[DFT-LDA] Li3Cd (110) (space group Fm-3m), 11.6 Å film: E_vac − EF = 3.05 eV
[r²SCAN+rVV10] TlGaSeTe (space group P-3m1), sheet, 3 layers (remark: doubtful): E_vac − EF = 4.96 eV
[PW91] antifluorite Mg2Ge (111) (space group Fm-3m), 11.0 Å film (remark: doubtful: it includes the strain energy of another functional's geometry): surface formation energy = 0.57 J/m^2
[DFT-LDA] SnGe (space group P-3m1): DOS near EF (about ±0.4 eV) = 0.501 states/eV per atom